Crystal & Symmetry & System & observed & Theory & Result \\
\hline
trigonal Au3 Cs1 S2 & P-3m1 & carriers: holes & - & PBEsol, with HSE06's band energies & hole mobility along the highest-mobility axis (full matrix elements) 52 cm² V⁻¹ s⁻¹; basal-plane hole mobility (tetragonal, trigonal or hexagonal crystal) 52 cm² V⁻¹ s⁻¹; mobility of holes in the c direction for tetragonal, trigonal or hexagonal symmetry 24 cm² V⁻¹ s⁻¹; weighted hole mobility μ(m*$_{DOS}$/m$_e$)^(3/2) 22 cm² V⁻¹ s⁻¹; hole transport relaxation time τ$_h$ 14 fs; abs(S) at n$_h$ = 10¹⁸ cm⁻³ (same model) 440 μV/K \\
gamma-eucryptite (LiAlSiO4) & Pc & - & LiAlSiO4 (eucryptite): formation enthalpy = -2115 kJ/mol (298 K) & DFT (r2SCAN) & formation energy -3.01 eV atom⁻¹ \\